Compound, Symmetry, System, Theory, Remark, Ionization potential (IP) [eV]
In2SeS, P-3m1, "two-dimensional structure, 3 layers", LDA, doubtful, 5.8
PbSnO2, P4mm, "sheet, 1 layer", LDA, doubtful, 4.8